formula, symmetry, functional, formation energy from the elements [eV/atom]
MgThI₆, P3̄1m, rVV10, -1.5
TiIrBi, F-43m, RPA@r2SCAN, -0.5